First-principles data

formula & system & method & remark & ¹⁷O C_Q [MHz] \\
\hline
a-Ga-Zn-O (cation ratio Ga:Zn = 2:1) & O atom (bonded to 3 Ga and 1 Zn; 3.74 Å from the defect) at an O vacancy holding two H (charge 0; as two H on metals; the missing O was bonded to 2 Ga and 1 Zn; nearest metals Ga at 1.7 Å, Ga at 1.9 Å, Zn at 2.0 Å, Zn at 3.0 Å and Ga at 3.1 Å) & LAK on r2SCAN geometries & such values missed their lab check; a learned potential made the glass & 1.94 \\